BaCo2O3 (space group Fdd2) | r2SCANh | cell volume per atom: 14.4 Å^3/atom
chalcopyrite ZnGeSb$_2$ (102) surface | r2SCAN+D4 | specific surface energy: 0.70 J/m^2
orthorhombic CuZnVO$_4$ (copper zinc vanadium oxide) (space group No. 24) | r2SCAN+U+rVV10 | formation energy: -1.77 eV/atom
monoclinic La$_2$Co$_2$S$_5$ (lanthanum cobalt sulfide) (space group No. 6) | r2SCAN+rVV10 | maximum atomic magnetic moment μ$_{max}$: 2.30 μB | magnetic polarization J: 0.00 T | energy of the lowest non-ferromagnetic order relative to the ferromagnetic state: -179 meV per magnetic atom
rhombohedral InHgSbTe (space group No. 160) | r2SCAN+rVV10 | crystallographic density D$_x$: 6.64 g/cc | energy relative to the most stable decomposition products: 74 meV atom⁻¹ | E$_{coh}$: 2.32 eV/atom | DOS(E$_F$): 0.12 per eV per atom
trigonal Ag$_2$Zn$_3$O$_4$ (silver zinc oxide) (space group No. 164) | r2SCAN | magnetic moment per atom: 0.00 Bohr magnetons per atom
MnTiIrO6 (space group Pmn21) | r2SCAN+U | formation energy: -2.02 eV/atom
trigonal W$_2$MoN$_5$ (tungsten molybdenum nitride) (space group No. 143) | r2SCAN | formation energy: -0.44 eV/atom